| compound | case | functional | remark | formation energy relative to 0.875 perovskite BaTiO<sub>3</sub> + 0.125 perovskite CaTiO<sub>3</sub> [meV per formula unit] |
|---|---|---|---|---|
| perovskite cell of 8 BaTiO<sub>3</sub> units with 1 of its barium atoms replaced by calcium | no external stress | DFT-LDA | not checked against measurements | 66.5 |